Simulation summary

## interstitial H near the interface of SiO2 on 4H-SiC(11-20), 2.2 Å into the amorphous SiO2 from interface 1, bonded to 1 O at charge +1, bonded to 1 O at charge -1
TASK results
remark: one site in one model; shallow levels aren't counted; includes a wider rearrangement of the stack; the defect moves or rebonds away from this site; the H stays a proton, with its electrons on the stack's own atoms; its depth differs with its charge
favoured charge state with the Fermi energy at the 4H-SiC VBM: 1 e
stable charge q for a Fermi energy at the 4H-SiC conduction-band edge: -1 e